Calculations on CF2 adsorbed on bare Re(0001) (coverage 0.95 per nm², intact) with r2SCAN+rVV10 (remark: this method missed its lab check; at best metastable, as a reacted form is lower in r2SCAN+rVV10) yield an E_ads (negative for stable adsorption) of -2.71 eV. With r2SCAN+rVV10, we obtain for the reaction N2H4(g) + Cl* → N2H3* + HCl(g) (exchange with a surface group; the molecule's H atom bonds to the surface group's Cl atom, and the rest of the molecule stays on the surface) at a surface Ga atom on otherwise uncovered (101̄0) surface of GaN (a neighbouring N bears H, 1.32 nm² cell) (remark: not checked against measurements; a lower path may exist; the products lie above the transition state; the saddle covers only part of the step; the saddle may be that of another motion) an activation barrier relative to the adsorbed state of 1.73 eV, a TS energy vs. separated reactants of -0.63 eV and an Ea,overall incl. desorption (largest energy increase from any state to a later one) of 2.77 eV. Calculations on C_La in A-La₂O₃ (net spin 1 μB at charge -2 and 2 μB at charge -3, in a metastable form at charge -2) with HISS (remark: one charge is never the lowest (negative U); the same atoms are lower as another defect; one vibration describes it poorly; such values missed their lab check) yield an electron–phonon coupling strength (Huang–Rhys factor) in charge state -2, from the geometry of charge state -3 of 41, an energy of the effective phonon mode at charge -2, 1D configuration coordinate for the -2/-3 transition of 30 meV, an electron–phonon coupling strength (Huang–Rhys factor) in charge state -3, from the geometry of charge state -2 of 31 and an energy of the effective phonon mode at charge -3, 1D configuration coordinate for the -2/-3 transition of 39 meV. Calculations on isolated Mn(ads) on biaxially strained Rh(111) (ε = −3%, compressive) with PBEsol (remark: the same calculation in r2SCAN+rVV10 missed its lab check on metal adatoms) yield an adsorption energy referenced to the isolated gas-phase atom (negative if bound) of -3.892 eV.